hydroxylated α-Al2O3(0001), with 15.3 bridging OH per nm², C atom (in C10H14IrO4; bonded to 3 H and C; C-C 1.52 Å; one of 2 alike) of the adsorbed product of the step O-H* + Ir(acac)3 → O-Ir(acac)2* + Hacac, coverage 0.73 per nm² / PBEsol ΔSCF on r²SCAN+rVV10 geometries (remark: its lab check passed, but had no case like this; the product may have lower forms) / C 1s binding energy (referenced to the vacuum level of the adsorbate-free surface, calibrated to one measured line) 288.96 eV